DFT results

SrCa2Zn2 (P4/mbm); AM05; electronic density of states near the Fermi level (within about 0.4 eV): 0.790 states/eV per atom
Na3Ce2C4O12F (P63/mmc); MGGAC; magnetization M: 0.09 Bohr magnetons per atom
Sc4S (R-3m); r²SCAN; formation enthalpy: -0.80 eV/atom
Sc3NO3 (P21/m); HLE16; directionally averaged hole effective mass (harmonic mean): 1.367 m_0
Pb3SSe2 (C2/c), (010) surface plane, d_slab = 19.2 Å; r2SCAN+rVV10; E_vac − E_CBM: 4.10 eV
beta-lithium aluminum hydride, (001) surface plane, d_slab = 7.8 Å; HSE; calculated E_g (direct): 5.488 eV
Sc2SnN (R-3m); TASK; calculated electronic band gap: 0.00 eV
KFeCl4 (P21/c), (001) surface, 14.6 Å film; r²SCAN; largest local magnetic moment (spin contribution): 3.900 Bohr magnetons
La9In3N2 (P-3m1), sulfur atom occupying a nitrogen lattice site (S_N), sublattice concentration 1/4; GGA-PBEsol; substitution energy: -0.11 eV
Au (gold), substitutional arsenic atom (As_Au), sublattice concentration 1/27; PBEsol+D3(BJ); electronic density of states near the Fermi level (within about 0.4 eV): 0.284 states/eV per atom
Cs2N3Br (P4/mbm), neutral nitrogen vacancy (V_N) (2-fold site), vs. pure elements, 24 atoms/cell; HSE; formation enthalpy: 0.35 eV
YRuSb2 (P4/nmm); GGA-PBEsol; formation enthalpy: -0.67 eV/atom
LaIrZn11 (P-1), neutral Ir-on-Zn antisite (next to 10 Zn), 26-atom cell; GGA-PBEsol; electronic density of states near the Fermi level (within about 0.4 eV): 0.403 states/eV per atom
ZrCoNiSn (F-43m), Fe substituting for Co, 1 in 8; GGA-PBEsol; substitution energy: 0.35 eV
Zr3Pd4 (R-3), copper atom occupying a palladium lattice site (Cu_Pd) (site 2 of 3), sublattice concentration 1/16; HSE; substitution energy: 1.35 eV
CrSeBr (chromium selenide bromide) (P3m1); rVV10 (remark: doubtful); CBM effective mass: 0.62 m_0